Calculated properties

Crystal & Case & Method & Remark & 0 K thermochemical threshold energy [eV] \\
\hline
gas-phase ion-pair formation e⁻ + Si(nPr)(OMe)2 → Si(nPr)(OMe)⁺ + OCH3⁻ + e⁻ & - & ωB97M-V//ωB97X-D3(BJ) & not checked against measurements & 9.37 \\
the gas-phase dissociative ionization e⁻ + SiH(NHtBu)2 → Si(NHtBu)2 + H⁺ + 2 e⁻ & - & PBE0-D3(BJ)//ωB97X-D3(BJ) & not checked against measurements & 15.41 \\
gas-phase dissociative ionization e⁻ + GaMe2(SMe) → GaMe2 + SMe⁺ + 2 e⁻ & - & r²SCAN-D4//ωB97X-D3(BJ) & not checked against measurements & 12.56 \\
Cl⁻ + In(OH)$_2$⁺ ion-pair channel of gas-phase InCl(OH)$_2$ under electron impact & - & CCSD(T)//ωB97X-D3(BJ) & not checked against measurements & 7.97 \\
gas-phase negative ion formation via e⁻ + CoO(OH)$_2$ → Co(OH)$_2$ + O⁻ & - & PBE0-D3(BJ)//ωB97X-D3(BJ) & not checked against measurements & 0.91 \\
dissociative ionization of gaseous HOCH$_2$CH$_2$OH by electron impact to give rearranged HOCH$_2$CH$_2$O⁺, neutral H and 2 outgoing electrons & parent molecule: ethylene glycol & B2GP-PLYP-D3(BJ)//ωB97X-D3(BJ) & this method's mean absolute error is over its lab check's limit & 10.83 \\
gas-phase dissociative attachment (e + MgBr(OH) → OH + MgBr⁻) & - & PBE0-D3(BJ)//ωB97X-D3(BJ) & not checked against measurements & 2.77 \\
gas-phase negative ion formation via e⁻ + HfCl$_4$(CO) → HfCl$_3$(CO) + Cl⁻ & - & ωB97M-V//ωB97X-D3(BJ) & not checked against measurements & 1.13 \\
H⁻ + CClI$_2$⁺ ion-pair channel of gas-phase CHClI$_2$ under electron impact & - & CCSD(T)//ωB97X-D3(BJ) & not checked against measurements & 10.77 \\
gas-phase ion-pair formation e⁻ + c-C4H6F2 → C4H6F⁺ (SMILES F[C]1CCC1) + F⁻ + e⁻ & parent molecule: 1,1-difluorocyclobutane & PBE0-D3(BJ)//ωB97X-D3(BJ) & not checked against measurements & 8.96 \\
the gas-phase dissociative electron attachment e⁻ + MoCl4(PMe3)2 → MoCl4(PMe3)⁻ + PMe3 & - & r²SCAN-D4//ωB97X-D3(BJ) & not checked against measurements & -1.19 \\
gas-phase dissociative ionization e⁻ + WCp2H → WCp2 + H⁺ + 2 e⁻ & - & PBE0-D3(BJ)//ωB97X-D3(BJ) & not checked against measurements & 16.59 \\
gas-phase ion-pair formation e⁻ + GaMe(NH2)2 → GaMe(NH2)⁺ + NH2⁻ + e⁻ & - & CCSD(T)//ωB97X-D3(BJ) & not checked against measurements & 9.53 \\
the gas-phase dissociative electron attachment e⁻ + GaH2F → GaH2 + F⁻ & - & r²SCAN-D4//ωB97X-D3(BJ) & not checked against measurements & 2.33 \\
H⁻ + SiF$_3$⁺ ion-pair channel of gas-phase SiHF$_3$ under electron impact & - & r²SCAN-D4//ωB97X-D3(BJ) & not checked against measurements & 12.61 \\
reaction CFClI$_2$(g) + e⁻ → CFClI⁺(g) + I(g) + 2e⁻ & - & r²SCAN-D4//ωB97X-D3(BJ) & - & 9.58 \\
gas-phase dissociative electron attachment e⁻ + CrO2H(OiPr) → CrO2H⁻ + OiPr & - & ωB97M-V//ωB97X-D3(BJ) & not checked against measurements; the double hybrid and the other functionals disagree & 0.32 \\
the gas-phase dissociative ionization e⁻ + RhHCl2 → RhHCl + Cl⁺ + 2 e⁻ & - & r²SCAN-D4//ωB97X-D3(BJ) & not checked against measurements; a ground state's spin is unsure & 16.40 \\
electron-induced loss of a singly charged fluorine cation from gas-phase ZrFCl$_3$ leaving neutral ZrCl$_3$ and 2 free electrons & - & ωB97M-V//ωB97X-D3(BJ) & not checked against measurements & 23.91 \\
the gas-phase dissociative electron attachment e⁻ + isoprene → CH3CCH2⁻ + C2H3 & parent molecule: 2-methyl-1,3-butadiene & B2GP-PLYP-D3(BJ)//ωB97X-D3(BJ) & not checked against measurements & 4.21 \\
the gas-phase ion-pair formation e⁻ + C2F3Cl → CF2CCl⁺ + F⁻ + e⁻ & parent molecule: chlorotrifluoroethylene & ωB97M-V//ωB97X-D3(BJ) & not checked against measurements; a ground state's spin is unsure & 11.08 \\
gas-phase ion-pair formation e⁻ + ZrCp2Cl2 → ZrCp2Cl⁺ + Cl⁻ + e⁻ & - & ωB97M-V//ωB97X-D3(BJ) & not checked against measurements & 6.89 \\
reaction NHBr$_2$(g) + e⁻ → NHBr⁺(g) + Br(g) + 2e⁻ & - & r²SCAN-D4//ωB97X-D3(BJ) & not checked against measurements; a ground state's spin is unsure & 11.62 \\
gas-phase dissociative electron attachment e⁻ + InH2(tBu) → InH(tBu) + H⁻ & - & PBE0-D3(BJ)//ωB97X-D3(BJ) & not checked against measurements & 2.22 \\
gas-phase dissociative ionization e⁻ + GaHMe → GaMe + H⁺ + 2 e⁻ & - & r²SCAN-D4//ωB97X-D3(BJ) & not checked against measurements & 15.36 \\
the gas-phase dissociative electron attachment e⁻ + SiCl3(OSiMe3) → SiCl2(OSiMe3)⁻ + Cl & - & B2GP-PLYP-D3(BJ)//ωB97X-D3(BJ) & not checked against measurements & 2.29 \\
gas-phase dissociative ionization e⁻ + SnMe3Cl → SnMe3 + Cl⁺ + 2 e⁻ & - & PBE0-D3(BJ)//ωB97X-D3(BJ) & not checked against measurements & 17.20 \\
the gas-phase dissociative electron attachment e⁻ + MoCp2F2 → MoCp2F + F⁻ & - & r²SCAN-D4//ωB97X-D3(BJ) & not checked against measurements & 0.85 \\
gas-phase dissociative ionization e⁻ + AlHPh → AlH⁺ + Ph + 2 e⁻ & - & r²SCAN-D4//ωB97X-D3(BJ) & not checked against measurements & 10.53 \\
the gas-phase dissociative ionization e⁻ + HfCl(OH)2 → Hf(OH)2⁺ + Cl + 2 e⁻ & - & B2GP-PLYP-D3(BJ)//ωB97X-D3(BJ) & not checked against measurements & 11.67 \\
gas-phase negative ion formation via e⁻ + AlF$_2$(NH$_2$) → AlF(NH$_2$) + F⁻ & - & CCSD(T)//ωB97X-D3(BJ) & not checked against measurements & 3.48 \\
gas-phase DEA reaction SO$_2$Cl$_2$ + e⁻ → SO$_2$Cl⁻ + Cl & - & CCSD(T)//ωB97X-D3(BJ) & not checked against measurements & -1.63 \\